Simulation summary

r2SCAN+rVV10 predicts that the band of the bend of CH bonded to two C and Hf (mixed with the C-C stretch of CH bonded to two C and Hf; the 3rd highest in wavenumber of 6 such; 2 modes per cell) at the reacting site after the step O-H* + (O)2Hf(C5H5)(NMe2)* → (O)3Hf(C5H5)* + HNMe2 (earlier: HfCp(NMe2)3 binds at O-H and loses NMe2 as HNMe2, then the grafted group loses NMe2 as HNMe2 to another O-H) on OH-terminated amorphous SiO2 (4.1 OH nm⁻²) (supercell cross-section 1.5 nm²) (remark: such values missed their lab check in r2SCAN+rVV10; one small patch, and a learned potential made the glass; the product may have lower forms) has an intensity-weighted ⟨ν̃_harm⟩ of 1082 1/cm.
r2SCAN+rVV10 predicts that the band of the O-H stretch of OH bonded to Ge (one mode per cell) at the reacting site after the step O-H* + HfCl4 → O-HfCl3* + HCl on OH/H-terminated Ge(100)-(2×1) (one of each per dimer, all OH on the same side of the dimer row) (supercell cross-section 1.3 nm²) (remark: the product may have lower forms) has a harmonic normal-mode frequency of 3769 1/cm, an anharmonic frequency (Morse estimate) of 3582 1/cm and a vibrational wavenumber in the harmonic approximation with hydrogen exchanged for deuterium of 2744 1/cm.
rev-vdW-DF2 gives the band of the bend of OH bonded to Ga and In (mixed with the Si-O stretch of O bonded to Ga and Si; the higher in wavenumber of 2 such; one mode per cell) at the reacting site after the step O-SiH2(NHtBu)* + H2O → O-SiH2(OH)* + tBuNH2 (earlier: SiH2(NHtBu)2 binds at O-H and loses NHtBu as tBuNH2) on OH-terminated amorphous InGaZnO4 (6.9 OH nm⁻²) (supercell cross-section 1.2 nm²) (remark: such values missed their lab check in r2SCAN+rVV10; one small patch, and a learned potential made the glass; the product may have lower forms) a harmonic normal-mode frequency of 959 1/cm.
DFT-PBEsol gives the Cl_Se-P_Se complex in 2H-tungsten diselenide (2H polytype, at the measured lattice, charge 0, C3v symmetry, local vibrational mode: the 2nd highest of 2, 2-fold degenerate) a mode frequency (harmonic) of 334 1/cm.
rev-vdW-DF2 predicts that the band of the bend of GeH bonded to Ge and two Si (2 modes per cell) at the reacting site after the step O-H* + SiMe3(NMe2) → O-SiMe3* + HNMe2 on Si0.5Ge0.5(100) dimer row with OH on Si and H on Ge in every dimer, alternating side to side (supercell cross-section 1.2 nm²) (remark: one random arrangement of the alloy; the product may have lower forms) has an intensity-weighted ⟨ν̃_harm⟩ of 548 1/cm.
DFT-PBEsol predicts that the band of the antisymmetric stretch of H bonded to Ge and Si (one mode per cell) at the reacting site after the step Ge2H6(g) → Ge2H5* + H* (at the two atoms of one dimer (bare Si and bare Ge)) on clean Si(001)-2×1 (2.4 nm² cell) (remark: the product may have lower forms) has a harmonic normal-mode frequency of 1628 1/cm.
r2SCAN+rVV10 gives the band of the Ru-F stretch of F bonded to Mo and Ru (mixed with the antisymmetric Mo-F stretch of F bonded to Mo and Ru; 3 modes per cell) at the reacting site after the step MoF6 → MoF5* + F* on clean Ru(0001) (supercell cross-section 1.0 nm²) (remark: such values missed their lab check in r2SCAN+rVV10; the product may have lower forms) an intensity-weighted ⟨ν̃_harm⟩ of 346 1/cm.
DFT-PBEsol predicts that the band of the antisymmetric deformation of CH3 bonded to N (4 modes per cell) at the reacting site after the step SiMe3(NMe2) → SiMe3* + NMe2* on adsorbate-free β-Si3N4(0001) surface (supercell cross-section 1.5 nm²) (remark: such values missed their lab check in r2SCAN+rVV10; the product may have lower forms) has an intensity-weighted ⟨ν̃_harm⟩ of 1422 1/cm.
DFT (r2SCAN) gives the C_O-Sr_Hf complex in ferroelectric orthorhombic hafnium oxide (charge +1, at a 3-fold site of O, C1 symmetry, local vibrational mode: the 2nd highest of 2, an asymmetric O-C-O stretch) (remark: its lab check passed, but had no case like this) a mode frequency (harmonic) of 976 1/cm, a harmonic LVM frequency (defect carbon as ¹³C instead of ¹²C) of 951 1/cm and a harmonic wavenumber after ¹⁶O → ¹⁸O isotopic substitution of one oxygen atom 1.42 Å from the defect's carbon of 962 1/cm.
HSE06 at r2SCAN's lattice gives the Mo_In-N_O complex in bixbyite indium oxide (charge +1, C1 symmetry, local vibrational mode: the highest of 2, mainly a stretch of Mo-N) (remark: its lab check passed, but had no case like this) a mode frequency (harmonic) of 912 1/cm.
DFT-PBEsol predicts that the band of the La-F stretch of F bonded to three La (mixed with the symmetric La-F stretch of F bonded to two La; antisymmetric La-F stretch of F bonded to three La; one mode per cell) on fluorinated hexagonal La2O3(0001), with 15.0 F per nm² (supercell cross-section 1.2 nm²) (remark: such values missed their lab check in r2SCAN+rVV10; one of several forms of this termination; less sure, as it couples to atoms that were held) has a harmonic normal-mode frequency of 354 1/cm.
r2SCAN+rVV10 gives the band of the antisymmetric C-H stretch of CH3 bonded to Al and Mo (one mode per cell) at the reacting site after the step AlMe3 → AlMe2* + Me* on clean Mo(110) (supercell cross-section 1.1 nm²) (remark: such values missed their lab check in r2SCAN+rVV10; the product may have lower forms) a harmonic normal-mode frequency of 3085 1/cm, an anharmonic frequency (Morse estimate) of 2953 1/cm and a vibrational wavenumber in the harmonic approximation with hydrogen exchanged for deuterium of 2284 1/cm.
r2SCAN+rVV10 predicts that the band of the Ga-N stretch of NH2 bonded to Ga (2 modes per cell) at the reacting site after the step N-H* + HfCl4 → N-HfCl3* + HCl on NH2/H-terminated GaN(10-10) (one NH2 on each surface Ga, one H on each surface N) (supercell cross-section 1.0 nm²) (remark: the product may have lower forms) has an intensity-weighted ⟨ν̃_harm⟩ of 617 1/cm and a vibrational wavenumber in the harmonic approximation with hydrogen exchanged for deuterium of 594 1/cm.
RPBE at r2SCAN's lattice predicts that the Cl_Te-H_i complex in zinc telluride (charge 0, C2v symmetry, local vibrational mode: the 3rd highest of 4, a bend or wag of H across its bonds to Zn and Zn) has a harmonic wavenumber for a supercell of 64 lattice sites with single-k-point sampling of 501 1/cm.
DFT (r2SCAN) gives the Cd_Ga-O_P complex in gallium phosphide (charge -2, Cs symmetry, local vibrational mode: the only one) a mode frequency (harmonic) of 651 1/cm, a harmonic wavenumber for a supercell of 64 lattice sites with single-k-point sampling of 632 1/cm and a harmonic LVM frequency with the defect's ¹⁶O replaced by ¹⁸O of 618 1/cm.
DFT-PBEsol gives N on S's site next to Ta on Mo's site in 2H-MoS2 (P63/mmc) (2H polytype, at the measured lattice, charge -1, Cs symmetry, local vibrational mode: the 3rd highest of 3) a mode frequency (harmonic) of 534 1/cm.
PBEsol at r2SCAN's lattice predicts that the Y_Al-H_i complex in aluminum nitride (charge +1, Cs symmetry, local vibrational mode: the 3rd highest of 4, a bend or wag of H across its bond to N) has a mode frequency (harmonic) of 935 1/cm.
rev-vdW-DF2 gives the band of the symmetric Si-C stretch of CH3 bonded to Si (one mode per cell) at the reacting site after the step O-H* + SiMe3Cl → O-SiMe3* + HCl on hydroxyl-covered (0001) face of alpha-Al2O3 with 15.3 bridged OH groups/nm² (supercell cross-section 1.4 nm²) (remark: such values missed their lab check in r2SCAN+rVV10; the product may have lower forms; less sure, as it couples to atoms that were held) a harmonic normal-mode frequency of 625 1/cm.
DFT-PBEsol gives the band of the C-H stretch of CH3 bonded to two Rh (the higher in wavenumber of 2 such; one mode per cell) at the reacting site after the step OMe* → O* + CH3* (earlier: OMe is adsorbed alone) on clean Rh(111) (supercell cross-section 1.0 nm²) (remark: such values missed their lab check in r2SCAN+rVV10; the product may have lower forms) a harmonic normal-mode frequency of 2924 1/cm.